Simulation summary

CoAl2O4 [Fd-3m] (+3.6% biaxial strain in the (001) plane) was studied in PBE, where its total magnetic moment per atom equals 0.00 μB/atom.